Computed values

| compound | space group | system | theory | remark | result |
|---|---|---|---|---|---|
| MoPt2-type VNi$_{2}$ | - | under biaxial strain of -1.5% in the (100) plane | MS2 | - | Fermi velocity averaged over the Fermi surface 3.346 10⁵ m/s |
| In1 Ti1 | No. 221 | keeping the HfIn lattice | GGA-PBEsol | doubtful | Fermi velocity averaged over the Fermi surface 2.329 10⁵ m/s |
| ordered Hf$_{0.5}$Zr$_{0.5}$N | No. 187 | - | GGA-PBE | doubtful | Fermi velocity averaged over the Fermi surface 4.636 10⁵ m/s |
| Sb1 Te1 | No. 194 | - | PBE+D2 | - | Fermi velocity averaged over the Fermi surface 5.109 10⁵ m/s; energy relative to the P-3m1 phase 399.8 meV atom⁻¹ |
| AgPtAu2 | P-6m2 | - | LDA (VWN) | doubtful | Fermi velocity averaged over the Fermi surface 9.348 10⁵ m/s |
| FeCoNi2 | Cm | +3% biaxial strain in the (001) plane | LDA | - | Fermi velocity averaged over the Fermi surface 2.444 10⁵ m/s; spin polarization near the Fermi level -63.18 %; maximum site-projected spin moment 2.420 μ_B; E(ε) − E(0) 19.68 meV atom⁻¹; average in-plane stress (tensile positive) 9.673 GPa |
| C2 Ta1 V1 | No. 187 | uniaxial ε_[0001] = +2%, ε$_{⊥}$ = 0 | GGA-PBE | doubtful | Fermi velocity averaged over the Fermi surface 3.264 10⁵ m/s |
| L12 TiCo$_{3}$ | - | under 16 GPa | GGA-PBEsol | - | Fermi velocity averaged over the Fermi surface 2.571 10⁵ m/s |
| B2 TaRu | No. 221 | - | GGA-PBEsol | doubtful | Fermi velocity averaged over the Fermi surface 3.148 10⁵ m/s |
| La2CdSi | Amm2 | - | GGA-PBE | - | Fermi velocity averaged over the Fermi surface 2.048 10⁵ m/s |
| As1 In2 N1 | No. 156 | - | GGA-PBEsol | doubtful | Fermi velocity averaged over the Fermi surface 3.355 10⁵ m/s |
| L12 Ni$_{3}$Ge | - | keeping the Ni$_{3}$Si lattice | GGA-PBEsol | - | Fermi velocity averaged over the Fermi surface 1.695 10⁵ m/s; maximum site-projected spin moment 0.000 μ_B; direction-averaged Drude plasma frequency 1.879 eV; direction-averaged ρλ 24.29 10⁻¹⁶ Ω m² |
| face-centered cubic metallic silver | - | - | TPSS | - | Fermi velocity averaged over the Fermi surface 14.42 10⁵ m/s |
| Ni2 O1 S1 | No. 187 | under 10 GPa | AM05 | doubtful | Fermi velocity averaged over the Fermi surface 2.524 10⁵ m/s |
| Rh1 Y2 Zn1 | No. 123 | ε$_{biax}$ = +3% in the (001) plane, all other strains zero | WC | doubtful | Fermi velocity averaged over the Fermi surface 4.487 10⁵ m/s |
| Ag2 Al1 Cu1 | No. 156 | under uniaxial strain of +1.6% in the [11-20] direction | LDA | doubtful | Fermi velocity averaged over the Fermi surface 9.092 10⁵ m/s |
| Fe1 Pt3 | No. 221 | keeping the Ni$_{3}$Fe lattice | SCAN | doubtful | Fermi velocity averaged over the Fermi surface 4.385 10⁵ m/s; spin polarization near the Fermi level -35.64 % |
| LiAg2Bi | Fm-3m | on the lattice of LiAg2Sb | GGA-PBEsol | - | Fermi velocity averaged over the Fermi surface 8.239 10⁵ m/s |
| Cu1 Ni1 | No. 65 | - | GGA-PBE | - | Fermi velocity averaged over the Fermi surface 3.393 10⁵ m/s |
| Sb | Pm-3m | at 6 GPa | PBE+D3(BJ) | - | Fermi velocity averaged over the Fermi surface 16.64 10⁵ m/s |
| H1 N1 Ni2 | No. 115 | under 16 GPa | r²SCAN | - | Fermi velocity averaged over the Fermi surface 1.847 10⁵ m/s |
| Pb3 Sb1 | No. 47 | - | GGA-PBE | doubtful | Fermi velocity averaged over the Fermi surface 7.538 10⁵ m/s |
| Ni1 Sc1 | No. 221 | under biaxial strain of +3% in the (001) plane | WC | - | Fermi velocity averaged over the Fermi surface 5.686 10⁵ m/s |
| CsCl-type lithium auride | No. 221 | - | PBE+D3(BJ) | doubtful | Fermi velocity averaged over the Fermi surface 8.476 10⁵ m/s |